First-principles data

Formula & Symmetry & System & Functional & Computed E_gap [eV] \\
\hline
AgCaLaTe3 & P2_1/m, monoclinic & (010) facet, 10.8 Å thin film & HSE06 & 1.33 \\